Simulation summary

Crystal & Case & Theory & Remark & Result \\
\hline
Chevrel-phase Mo6NaSe8 & r2SCAN lattice parameters and atomic positions & LAK + Boltzmann transport with a constant relaxation time & the same calculation in r2SCAN missed its lab check on Hall coefficients for a constant mean free path & ordinary weak-field Hall coefficient at 295 K (negative if electron-like) (field along a) 16.8 ×10⁻¹⁰ m³/C; ordinary weak-field Hall coefficient at 295 K (negative if electron-like) (field along c) 13.9 ×10⁻¹⁰ m³/C; ordinary weak-field Hall coefficient at 295 K (negative if electron-like) (averaged over directions) 15.8 ×10⁻¹⁰ m³/C \\
clean Ru(0001) & ordered monolayer of the phosphonic acid C12H27O3P (R-PO(OH)2 → RPO3* + H2, R = dodecyl) & BEEF-vdW on rev-vdW-DF2 geometries & this kind of calculation missed its lab check & packing density with the lowest energy per molecule (out of 3.17, 3.97 and 4.54) 3.97 molecules/nm² \\
(2×2)-O_fcc/Ir(111) at θ_O = 0.25 & N atom (in C10H28N5Ta; bonded to H, 2 C and Ta) of reacted Ta(NMe2)5 (split into C10H28N5Ta (on Ir and O) and 2 × H (on Ir)), coverage 0.98 × 10¹⁴ cm⁻² & PBEsol ΔSCF on r²SCAN+rVV10 geometries & its lab check passed, but had no case like this; other products may be lower & core-level N 1s binding energy (from the Fermi level, calibrated to one measured line) 399.46 eV \\
Li adsorbed on free-standing single-layer 2H-MoTe2 & - & HSE06 & may be a broken-symmetry spin state; such sites, shapes and spins missed their lab check & net spin moment (charge 0) 1 μB; net spin moment (charge -1) 2 μB \\
gas-phase reaction SiI2 → SiI + I & - & CCSD(T)//PBE0-D3(BJ) & - & reaction enthalpy at 298 K 266.1 kJ/mol \\
beta-Si3N4 & substitutional Cr on the Si site, charge -1, spin 3/2, about Cs symmetry, nucleus: Cr with 4 N at 1.89 to 1.91 Å, part of the defect and with the most spin & DD-PBE0 on HSE06 geometries & transition-metal guests' couplings missed their lab check; the orbital term is left out, and may be large & isotropic ⁵³Cr hyperfine coupling a 22.8 MHz; axial ⁵³Cr hyperfine coupling b (A∥ = a + 2b) 5.61 MHz \\
α-quartz SiO2 & pair made of a H interstitial defect and substitutional C on the O site, charge -1, atom: Si with 3 O at 1.65 to 1.66 Å and 1 C at 1.73 Å, 1.7 Å from the defect & r²SCAN ΔSCF & such values missed their lab check; the frozen core may make Si's shifts 10 to 20% too large & core-level Si 2p binding-energy shift (relative to the perfect crystal) -2.68 eV; initial-state part of the Si 2p shift (relative to the perfect crystal) -2.30 eV; final-state (screening) part of the Si 2p shift (relative to the perfect crystal) -0.38 eV \\
NH2/H-terminated GaN(10-10), with one NH2 per surface Ga and one H per surface N & reaction N-GaMe2* + NH3 → N-GaMe(NH2)* + CH4 (co-reactant's ligand exchange; following N-H* + GaMe3 → N-GaMe2* + CH4; the grafted Ga is bonded to one N and one NH2 of the surface), 0.99 nm² surface cell & transition-state theory on HSE06-D3(BJ)//r²SCAN+rVV10 & r2SCAN+rVV10 missed its lab check on barriers & log10 of the rate constant of crossing the barrier in s⁻¹ (from the adsorbed state, 300 °C) -4.3; log10 of the rate constant of crossing the barrier in s⁻¹ (from the adsorbed state, 400 °C) -1.7 \\